Calculated properties

RPBE predicts that S diffusion along the (10-13)[1-210] symmetric tilt grain boundary in hcp Ru (remark: the same calculation in r2SCAN missed its lab check) has a S–V pair migration energy along [1-210] (Ru sites) of 1.53 eV, a S–V pair migration energy along [30-3-2] (Ru sites) of 3.07 eV, an E$_m$ of the S interstitial/interstitialcy along [1-210] of 1.83 eV and an E$_m$ of the S interstitial/interstitialcy along [30-3-2] of 3.18 eV.